DFT results

r2SCAN+D4 gives ordered Ga0.5Al0.5Br2 in #121 a magnetic moment of 0.00 Bohr magnetons per atom.
r2SCAN gives LaY in Fd-3m a magnetic moment of 0.00 Bohr magnetons per atom.
Boltzmann equation in r2SCAN predicts that Ba2OsN4 in #11 (temperature: 300) has a lattice thermal conductivity (κxx + κyy + κzz)/3 at 300 K (r2SCAN, BTE) of 1.07 W m-1 K-1.
r2SCAN+rVV10 predicts that potassium tetraiodozincate in #4 has a formation energy of -1.27 eV per atom.